Computed values

Crystal	System	Theory	d(P-Si) of the new bond, product [Å]	d(H-Si) of the new bond, product [Å]
clean Si(001)-2×1	reaction PH3(g) → PH2* + H* (dissociative adsorption) at the two atoms of one dimer (bare Si and bare Si), 2.36 nm² cell	r²SCAN+rVV10	2.27	1.49